Simulation summary

Al2AsSb (P-4m2) by revTPSS -> calculated VBM–CBM gap 1.18 eV
TiTaSi4(010) surface (P2_1/m), 5.3 Å slab by RPBE (remark: doubtful: it includes the strain energy of another functional's geometry) -> E_surf 1.36 J/m²